DFT results

When BCl₃ on an otherwise clean Mo(110) surface (adsorbed as the whole molecule, 0.89 per square nanometre) is calculated with r²SCAN+rVV10 (remark: this method missed its lab check; at best metastable, as a reacted form is lower in r2SCAN+rVV10), the E_slab+ads − E_slab − E_ads,free is -2.37 eV.

We ran transition-state theory on rev-vdW-DF2 with r²SCAN+rVV10's prefactor on one Co adatom on Cl/Si(100)-(2×1) with Cl–Si–Si–Cl dimers (remark: the same calculation in r2SCAN+rVV10 missed its lab check on barriers; it lies within the top layers, so is no ordinary adatom; functionals disagree on its spin) and found that its per-path rate constant for hopping in the lowest-barrier direction at 25 °C is 7.9e-12 s⁻¹, its per-path rate constant for hopping in the lowest-barrier direction at 100 °C is 5.6e-07 s⁻¹, its per-path rate constant for hopping in the lowest-barrier direction at 250 °C is 0.19 s⁻¹ and its per-path rate constant for hopping in the lowest-barrier direction at 400 °C is 220 s⁻¹.

When the reaction [CH3O3S]* + Mo(CO)6 → [CH3O3S]Mo(CO)5* + CO at a full inhibitor layer of methanesulfonic acid (bound by MeSO3H + OH* → CH3SO3* + H2O; 3.6 per nm²), less one molecule per cell, on non-crystalline Al₂O₃ with 7.2 surface OH groups per square nanometer (1.11 nm² surface unit cell) is calculated with r²SCAN+rVV10 (remark: one patch of a glass that a learned potential made; the slab has a lower form), the reacting Mo–O bond distance at the saddle point is 2.75 Å and the reacting Mo–C bond distance at the saddle point is 2.89 Å.

We ran r²SCAN+rVV10 on the reaction Ru(dmpd)2 → Ru(dmpd)* + dmpd* (with further changes of bonds; Ru(dmpd)2 = bis(2,4-dimethylpentadienyl)ruthenium) on bare (001) face of TiSi₂ in the C54 structure (Strukturbericht notation) (1.57 nm² surface unit cell) (remark: this method missed its lab check on barriers; a higher saddle may lie on the way; other bonds change too; the saddle may be that of another motion; the slab has a lower form) and found that its energy of the transition state with respect to the separated reactants is -1.89 eV.

When a substrate-free Hf₀.₅Zr₀.₅O₂ film with a thickness of 4 cation layers, cut parallel to the (001) plane of the polar Pca21 crystal (polar c axis, alternating Hf/Zr planes, 1 × (F⁻ added to the positive face, O → F on the negative face) per 26 Å² surface cell) is calculated with r²SCAN+rVV10 (remark: not checked against measurements), the cation sublattice layer spacing L1–L2 (L1 at the positive face of the polarization P) is 2.386 Å, the cation sublattice layer spacing L2–L3 (L1 at the positive face of the polarization P) is 2.529 Å and the cation sublattice layer spacing L3–L4 (L1 at the positive face of the polarization P) is 2.491 Å.

We ran r²SCAN+rVV10//rev-vdW-DF2 on the reaction CHOH* → CH* + OH* on Si-terminated PtSi(011) (axes b < a < c) (remark: not checked against measurements; the surface itself rearranges) and found that its ΔEr (each adsorbed species calculated separately) is -1.21 eV.

When the gas-phase reaction Hf(CH3O)(MeCp)2(CH3) + cyclo[NHSiH2NHSiH2] → Hf(cyclo[NSiH2NHSiH2])(MeCp)2(CH3) + CH3OH (second reactant: a molecular model of a silazane ring of two Si; surface modeled: silicon nitride) is calculated with PW6B95-D3(BJ)//ωB97X-D3(BJ) (remark: not checked against measurements; a structure keeps a stray imaginary mode), the heat of reaction ΔH at 298 K is 28.8 kJ mol⁻¹.

We ran PBEsol + defect scattering theory on substitutional vanadium in cubic Al (Fm3̄m, cubic) (remark: it's magnetic in only some functionals) and found that its residual resistivity increase per at.% of defects, dilute limit is 7.05 μΩ cm per at.%.